NH2NH adsorbed on Mo(110) precovered with 3.6 PF3 per nm² (1.12 nm² cell) was studied in rev-vdW-DF2, where its shortest adsorbate-to-substrate N–Mo bond distance equals 2.16 Å, its N–H bond length in the adsorbate equals 1.03 Å and its r(N–N) within the adsorbate equals 1.46 Å.